Calculated properties

compound, space group, system, method, remark, result, experimental value
Ca3NF3, #221, -, LDA, -, lowest optical phonon at the zone centre (negative if imaginary) 140.9 cm⁻¹; mean electronic relative permittivity 3.537; long-wavelength refractive index (mean over directions) 1.881; birefringence (extraordinary less ordinary index) 0.000, -
Sr3CaBr8, #139, uniaxial [001] strain of +1.5%, r²SCAN, -, "energy relative to the unstrained cell 1.404 meV/atom; uniaxial stress, positive in tension 0.903 GPa", -
BeCd3SeTe3, #8, -, r²SCAN, doubtful, mean electronic relative permittivity 7.106; long-wavelength refractive index (mean over directions) 2.666, -
LaSc2NO2, #164, -, PBEsol, -, "resistivity times mean free path, ρλ (in the basal plane) 16.63 10⁻¹⁶ Ω m²; resistivity times mean free path, ρλ (along c) 25.71 10⁻¹⁶ Ω m²; Poisson's ratio (Hill average) 0.222; longitudinal speed of sound in a polycrystal 7.466 km/s; transverse speed of sound in a polycrystal 4.466 km/s; elastic Debye temperature 633.1 K", -
Rb2CaZnF6, Fm-3m, -, r²SCAN+D3(BJ), -, static dielectric constant 7.6, -
MgHg5Se4Te2, #156, +2% biaxial strain parallel to (0001), LDA, -, "energy relative to the unstrained cell 5.957 meV/atom; mean in-plane stress, positive in tension 1.627 GPa", -
LuSb2O4Cl, #123, -, r²SCAN+D3(BJ)-ATM, -, theoretical band gap 1.29 eV, -
CsNa2Sb, #160, -, PBEsol, -, volume 41.7 Å³/atom, -
Sr4ZnIn, P4/mmm, +1.2% uniaxial strain along [001], PBEsol, -, theoretical band gap 0.00 eV, -
Ti2IrN, #166, -, r²SCAN+SOC, -, theoretical band gap 0.00 eV, -
CsRbLi4P2, #25, -, r²SCAN, -, mean electron effective mass 0.31 m_e, -
InAl3P2As2, #38, uniaxial [100] strain of +3.6%, PBE0, -, theoretical smallest direct gap 2.780 eV, -
Ag2HgSnS2Se2, #42, +1.2% biaxial strain parallel to (001), PBEsol, -, "energy relative to the unstrained cell 0.965 meV/atom; mean in-plane stress, positive in tension 0.501 GPa", -
CuAgCdGeTe4, #82, -, LDA, -, bulk modulus 55 GPa, -
TaNbMo8, Cmmm, -1% biaxial strain in the (001) plane, BEEF-vdW, -, volume 16.1 Å³/atom, -
In3GaSb4, #121, -, PBEsol, -, elastic constant C44 29.69 GPa; Poisson's ratio (Hill average) 0.282; Vickers hardness (empirical estimate) 3.447 GPa; longitudinal speed of sound in a polycrystal 3.641 km/s; transverse speed of sound in a polycrystal 2.007 km/s; elastic Debye temperature 207.6 K, -
Sn3Si5GeC3, Cm, -, SG4, -, energy of mixing from SnGe2C and SnSi2C in the R3m structure 17.97 meV/atom, -
Sb2Al2N3P, #156, -, r²SCAN, -, density 4.974 g/cm³; mean distance to the nearest neighbour 2.131 Å; lattice constant a 3.118 Å; lattice constant c 14.69 Å; mean distance from the Sb site to its first shell of neighbours 2.598 Å, -
AlN, F-43m, +3% biaxial strain in the (001) plane, HSE06, -, theoretical band gap 4.29 eV, "unstrained AlN (zincblende, F-43m): band gap = 5.4 eV (298 K)"
RbCN, #59, -, LDA, -, lowest optical phonon at the zone centre (negative if imaginary) 34.56 cm⁻¹; mean electronic relative permittivity 2.220; long-wavelength refractive index (mean over directions) 1.490, -
V4MoAl, P4/mmm, -, mTASK, -, density of states within about 0.2 eV of the Fermi level 0.718 states/eV per atom, -
BaSr2ZrAl2O9, P-3m1, +1% biaxial strain in the (0001) plane, HSE06, -, "density of states within about 0.4 eV of the Fermi level 0.457 states/eV per atom; energy relative to the unstrained cell 2.443 meV/atom; mean in-plane stress, positive in tension 3.032 GPa", -
YScF6, #225, -, HSE06, doubtful, mean electron effective mass 1.80 m_e, -
Ga4AlAs5, #44, -, HLE17, -, hole mass (harmonic mean over directions) 0.133 m_e, -